InAl3P4 in P-43m, No. 215, Cd-on-Al substitution (Cd(Al)), alloy with ordered site occupancies, growth conditions best suited to forming the defect, μ_Cd − μ_Cd(elemental) = -0.07 eV, μ_Al − μ_Al(elemental) = -1.23 eV | r2SCAN with HSE06 band edges (remark: the defect may not keep this charge in a larger cell; not checked against measurements) | formation energy at the VBM for charge state +2: 1.80 eV
interphase-boundary diffusion of Te along coincidence-matched Rh(111)/Al-terminated α-Al2O3(0001), 3:1 surface unit cells, twist angle 30°, in-plane strain in Al2O3 of -2.2% and -2.2% | r²SCAN (remark: this method missed its lab check; an idealized interface; the cell's two interfaces act on each other across the thin layer) | segregation energy from the energetically most favorable site in bulk rhodium (negative if exothermic): -0.82 eV
α-cristobalite SiO2(101) with 4.9 F per nm² and adsorbed W(CO)6, not dissociated, surface concentration 0.61E14 cm-2 | r2SCAN+rVV10 | substrate deformation energy E_def,sub: 0.01 eV | adsorbate distortion energy: 0.01 eV | E_int between the deformed adsorbate and surface: -0.55 eV | nonlocal dispersion component of E_ads: -0.35 eV
bond scission step IrF6* → IrF5* + F* on the Al/Ir-terminated (110) facet of IrAl at an initial coverage of 7.8 H* per nm², slab cell with a surface area of 1.02 nm² | optB88-vdW//rev-vdW-DF2 (remark: the same calculation in rev-vdW-DF2 missed its lab check on clean surfaces' barriers; the layer rearranges into a higher form than its reference, and a lower one may exist) | Ea,app (from the gas-phase reactant): -4.69 eV
hydroxyl-terminated hexagonal La2O3(0001) with a surface OH density of 10.0 nm⁻², reaction OH* + phenol → OPh* + H2O (surface group's replacement), in-plane supercell area 1.20 nm² | transition-state theory on r2SCAN+rVV10 (remark: not checked against measurements; a barrierless path may exist; a higher saddle may lie on the way; the product isn't quite the equation's; the products lie above the transition state; the saddle covers only a later part of the step) | log10 of the rate constant in s⁻¹ from an intermediate at 100 °C: 11.6 | log10 of the rate constant in s⁻¹ from an intermediate at 200 °C: 11.7 | log10 of the rate constant in s⁻¹ from an intermediate at 300 °C: 11.8 | log10 of the rate constant in s⁻¹ from an intermediate at 400 °C: 11.8
H3PO4/H3O⁺ etching step on Si(OH)2-O in the Si(OH)2O(SiH2O)4 ring model of SiO2, cleaving its Si-O bond in water, extra explicit H2O: 3, etchant: 1 mol/L, preassociated, mechanism: associative | ωB97M-V/SMD//B3LYP-D4 (remark: this method missed its lab check; in ωB97M-V/SMD it lies below a neighboring minimum, so is no barrier from that side; the vibrations don't confirm a saddle) | Gibbs free energy change from the isolated reactants to transition state 3 (silicon–oxygen bond scission) at 25 °C: 61.7 kJ/mol
MgZn3Se4 in P-43m, No. 215, Zr-on-Mg substitution (Zr(Mg)), ordered phase of the alloy | DD-RSH-CAM | most positive stable charge state: 2 e | lowest thermodynamically stable charge state: 0.00 e
Ge-doped GaP (F-43m, 6.25% of Ga sites substituted, 1.5×10²¹ cm⁻³), periodically doped with neutral impurities, r2SCAN cell parameters from before doping, excluding SOC | LAK on r2SCAN geometries (remark: not checked against measurements; its carriers are neither clearly free nor bound) | mag. moment/dopant: 0.61 μ_B | magnetisation projected onto the Ge atom: 0.12 μ_B | magnetic moment on the atoms neighboring Ge: 0.16 μ_B
one Ca atom on free-standing nanoporous graphene with a F-terminated one-ring pore (6 C atoms removed, 6 rim atoms each bonded to one F) | RPBE on r2SCAN+rVV10 geometries (remark: not checked against measurements; a trap on the path costs more to leave; leaving the opening costs more) | cross-layer diffusion barrier starting at the landing site: 0.01 eV
individual Pb atom on the (111) surface of Al | RPBE (remark: the same calculation in r2SCAN+rVV10 missed its lab check on metal adatoms) | adsorption energy referenced to the isolated gas-phase atom (negative if bound): -2.551 eV
Ga dangling bond (backed by two As and one O) with Ge in place of the Ga near the interface of Al2O3 on cation-terminated In0.5Ga0.5As(001), distance into In0.5Ga0.5As from interface 1: 0.4 Å (upper cation-terminated (001) face of In0.5Ga0.5As, Al2O3 overlayer) | r²SCAN (remark: one site in one model; shallow levels aren't counted) | charge state stable throughout the band gap of In0.5Ga0.5As: 0.00 e
amorphous In-Ga-O with In:Ga = 3:1, O atom (bonded to 3 In and 1 Ga; 2.70 Å from the defect) at an O vacancy holding one H (charge +1; as H on metal; the missing O was bonded to 3 In and 1 Ga; nearest metals In at 2.0 Å, In at 2.4 Å, Ga at 2.5 Å, In at 2.6 Å and In at 2.8 Å) | r²SCAN (remark: such values missed their lab check; a learned potential made the glass; includes a lasting rearrangement of the glass) | C_Q(¹⁷O): -2.80 MHz | electric field gradient asymmetry parameter: 0.67
HfZrO4 (hafnium zirconate) in Pc, No. 7, defect pair of the O vacancy and a Si-on-Hf substitution (V(O)–Si(Hf)), polar orthorhombic phase, Hf and Zr in alternate (001) planes, charge +1, spin 1/2, on the O site with 2 Hf and 2 Zr at a mean 2.19 Å, about C1 symmetry, nucleus: Si with 5 O at 1.72 to 1.87 Å, part of the defect, 3.79 Å from the atom with the most spin | HSE06 (remark: this charge is never the stable one; the isotropic part lacks core polarization) | ²⁹Si a_iso: -6.19 MHz | ²⁹Si anisotropic HFCC A_aniso (A∥ = A_iso + 2A_aniso): -0.39 MHz
GaN (gallium mononitride), defect pair of a P-on-N substitution and a Be-on-Ga substitution (P(N)–Be(Ga)), charge 0, Cs symmetry, local vibrational mode: the 5th highest of 6, in a phonon gap | r²SCAN | mode kinetic energy fraction on the defect Be: 0.26 | KE(N)/KE(mode) for N at 1.74 Å from defect Be (higher ratio of 2 such atoms): 0.17 | mode kinetic energy fraction on N at 1.74 Å from the defect Be atom (lower value of 2 such neighbors): 0.17 | kinetic energy fraction of the mode localized on a P neighbor at 2.22 Å from the defect Be: 0.12 | normalized kinetic energy distribution (KED) weight in the mode for a neighboring N atom 1.73 Å away from the defect's Be: 0.02 | kinetic energy distribution (KED) fraction for one gallium atom in the vicinity of the defect: 0.02
InP in F-43m, ordered alloy with Cd on 1 of 8 In sites, neutral In7CdP8 cell of symmetry F-43m, in shear on (111) along [11-2], other stresses relaxed | r²SCAN | normal strain εn across the shear plane at γ = 42%: -2.9 % | normal strain εn across the shear plane at γ = 45.5%: -3.2 %
bare Ge(100), with buckled dimers (p(2×2)), reaction SiH2Cl2 → SiH2Cl* + Cl* (dissociative adsorption), 1.28 nm² cell | HSE06-D3(BJ)//r2SCAN+rVV10 (remark: not checked against measurements) | ΔE_ads before reaction (negative if bound): -0.60 eV | reaction energy ΔE, separated reactants → product: -1.53 eV | energy change from the separated reactants to the product, at the best site located: -1.72 eV
third transition state in the aqueous cleavage of the Ge-O bond of Ge(OH)F2-OSiH3 (a cluster model of SiGe's oxide) by H2O2 (keeping its O-O bond), 3 further explicit waters, etchant at 1 mol/L, associative path; at this point: Ge-O forms | B3LYP-D4/C-PCM | Ge–O(leaving group) distance: 1.796 Å | unsigned wavenumber of the imaginary mode: 46 cm⁻¹ | germanium–oxygen separation along the forming bond: 2.840 Å | ∠(incoming group···central atom–leaving group): 75 °
reaction Al(N(CH3)3)* → Al* + N(CH3)3* on Al/Cu-terminated η2-CuAl(001) (axes b < c < a) | r2SCAN+rVV10//rev-vdW-DF2 (remark: the same calculation in rev-vdW-DF2 missed its lab check) | activation barrier relative to the adsorbed reactant: 0.88 eV
diffusion of Pd along the coincidence interface between Cu(111) and N-terminated TiN(111), 4:3 surface unit cells, twist angle 30°, in-plane strain in TiN of -2.4% and -2.4% | RPBE (remark: the same calculation in r2SCAN missed its lab check; an idealized interface) | Em of the Pd–vacancy complex on Cu sites, ∥ [-101]: 0.77 eV | Em of the Pd–vacancy complex on Cu sites, ∥ [1-21]: 0.77 eV
gaseous CrCp(OH), name: (cyclopentadienyl)(hydroxo)chromium | ωB97X-D3(BJ) | charge on the Cr atom from Hirshfeld population analysis (HPA): 0.48 e | cyclopentadienyl Hirshfeld charge q(Cp): -0.16 e | Hirshfeld charge on the OH ligand: -0.32 e | Hirshfeld spin density on Cr: 3.75 | Cp spin population (Hirshfeld): 0.18 | Hirshfeld ρs(OH ligand): 0.06
amorphous In-Ga-Zn oxide (In:Ga:Zn = 1:4:1), Ga atom (with a share of the trapped electrons; neighbours O at 1.86, 1.87 and 2.03 Å; nearest metal Ga at 2.60 Å; 2.44 Å from the defect) at interstitial H (charge -1; as a hydroxyl; nearest metals Ga at 2.4 Å, Ga at 2.4 Å, Ga at 2.5 Å, In at 2.6 Å and Ga at 2.8 Å) | HSE06 ΔSCF on r2SCAN geometries (remark: not checked against measurements; a learned potential made the glass; metals trap two of the electrons, and in HSE06 such forms are almost never as stable as charge +1; includes a lasting rearrangement of the glass; without the cell's charged background, about 0.2 eV higher per unit of positive charge) | XPS chemical shift ΔEb of the Ga 2p level relative to its mean in the defect-free film: -0.55 eV
Si(001)-2×1 with all other surface sites capped by H, band of the bend of SiH bonded to three Si (2 modes per cell) at the reacting site after the step H2O(g) → OH* + H* (at the two atoms of one dimer (bare Si and bare Ge)), 2.4 nm² per periodic cell | r2SCAN+rVV10 (remark: the product may have lower forms) | harmonic vibrational frequency (intensity-weighted average): 623 cm⁻¹ | harmonic wavenumber after deuteration (H → D): 461 cm⁻¹
hydroxylated anatase TiO2(001) at a terminal OH coverage of 4.7 nm⁻², I atom (in HI2OTi; bonded to Ti; accepting an H bond from O; one of 2 alike) of the adsorbed product of the step O-TiI3* + H2O → O-TiI2(OH)* + HI (earlier: TiI4 binds at O-H and loses I as HI), surface coverage 0.78 nm⁻² | r2SCAN ΔSCF on r2SCAN+rVV10 geometries (remark: not checked against measurements; the real surface's full reconstruction is left out; the product may have lower forms) | core-level I 3d5/2 binding-energy shift (relative to I bonded to Ti in gaseous titanium tetraiodide): -1.61 eV | initial-state part of the I 3d5/2 shift (relative to I bonded to Ti in gaseous titanium tetraiodide): -0.74 eV | final-state (screening) part of the I 3d5/2 shift (relative to I bonded to Ti in gaseous titanium tetraiodide): -0.87 eV
individual Hf atom on the (100) surface of Rh | PBEsol (remark: the same calculation in r2SCAN+rVV10 missed its lab check on metal adatoms) | adsorption energy referenced to the isolated gas-phase atom (negative if bound): -8.794 eV
amorphous Si3N4 with 4.3 NH2 and 4.3 NH per nm², etch step (*N)SiF3 + HCl(g) → *NH + SiClF3(g) (HCl breaking the last Si-N back bond; once the site has reacted with 2 HF), at the Si that starts bonded to F at 1.58, F at 1.58, F at 1.58 and N at 1.67 Å, whose 1.67 Å bond breaks, 1.16 nm² cell | r2SCAN+rVV10 (remark: not checked against measurements; a proton is already shared or passed in the adsorbed state; one patch of a glass that a learned potential made; one site of one small amorphous model; the surface is metastable, as it has a lower form) | energy of adsorption before reaction (negative = favourable): -1.09 eV
one adsorbed gold atom at a step with a triangular microfacet (B type) on the (0001) surface of rhenium | r2SCAN+rVV10 (remark: this method missed its lab check on metal adatoms) | atomic adsorption energy at the ascending step edge, relative to the free atom (negative if bound): -4.296 eV
OH-terminated amorphous Al2O3 (7.2 OH nm⁻²), C atom (in C12H33HfN4; bonded to 3 H and C; 3.8 Å above the adsorbate-free surface's top heavy atom; one of 3 alike) of reacted Hf(NEtMe)4 (turned into C12H33HfN4 (with H from the slab, on O)), surface coverage 0.45 nm⁻² | HSE06 ΔSCF on r2SCAN+rVV10 geometries (remark: not checked against measurements; one small patch, and a learned potential made the glass; the surface is metastable, as it has a lower form; other products may be lower) | C 1s CLS (ref.: C bonded to 3 H and 1 C in gaseous Hf(NMeEt)4): 0.02 eV
5-fold site on the GaF3(01-12) surface, reaction Ga* + 3 F* + PEt3(g) → Ga vacancy + GaF3(PEt3)(g) at a top Ga atom (originally bonded to 5 F), 2.01 nm² slab cell | rev-vdW-DF2//r2SCAN+rVV10 (remark: not checked against measurements) | overall ΔE per removed atom: 1.96 eV
the reaction W(CH3)6* → W(CH3)5* + CH3* on Si-terminated tetragonal WSi2(112) precovered with 14.5 Si per nm², 1.24 nm² cell | harmonic transition-state theory on RPBE//rev-vdW-DF2 (remark: the search may have missed a lower arrangement of the layer; may be too fast, as any rise to the separated fragments isn't counted) | log10 of the reactive sticking probability at 300 °C: -13.0
the transition state of the gas-phase ligand exchange Hf(N(CH3)2)4 + SiH2I2 → Hf(N(CH3)2)3I + SiH2IN(CH3)2, singlet path | ωB97X-D3(BJ) | interatomic distance R(Si-N) of the incipient bond: 1.88 Å | MBO(Si···N) for the bond being formed: 0.75
amorphous Ga-Zn-O with Ga:Zn = 5:1, O atom (bonded to 2 Ga; 3.60 Å from the defect) at an O vacancy (charge +2; the missing O was bonded to 2 Ga and 2 Zn; nearest metals Ga at 2.2 Å, Ga at 2.4 Å, Zn at 2.5 Å, Zn at 2.8 Å and Ga at 3.4 Å) | r²SCAN (remark: not checked against measurements; a learned potential made the glass; without the cell's charged background, about 0.2 eV higher per unit of positive charge; with the core hole its sign may differ) | initial-state chemical shift of the O 1s binding energy from its mean in the defect-free film: -0.19 eV | initial-state O 1s core-level binding energy shift relative to the same atom in the defect-free structure: 0.42 eV
non-crystalline In–Ga–Zn oxide with [In]:[Ga]:[Zn] = 1:1:4, O atom (bonded to 1 In and 3 Zn at 1.97 to 2.14 Å), quenched, defect-free, sample ID 6 | r²SCAN (remark: such values missed their lab check; a learned potential made the glass) | C_Q(¹⁷O): -2.10 MHz | electric field gradient asymmetry parameter: 0.43